Formula & Case & Theory & Remark & Net Bader charge per area of the lower TiN [e/nm²] & Net Bader charge per area of the upper MoSi2 [e/nm²] \\
\hline
rock-salt TiN(001) / C11b MoSi2(110) junction & bottom layer named first, 12:6 surface-cell coincidence, residual strain ≤ 2%, close-packed rows at 3° to those of the preceding crystal & r²SCAN & an idealized interface & 1.3 & -1.3 \\